Task: estimate the TASK result for interstitial H near the interface of Al2O3 on In-terminated InP(001) (0.7 Å into the amorphous Al2O3 from interface 2, the lower cation-terminated (001) face of InP against Al2O3, bonded to 1 O at charge +1, bonded to 1 In at charge -1) (remark: one site in one model; shallow levels aren't counted; includes a wider rearrangement of the stack; its depth differs with its charge).
Answer: equilibrium charge state with E_F = E_VBM of InP 1 e and stable charge state at the CBM of InP -1 e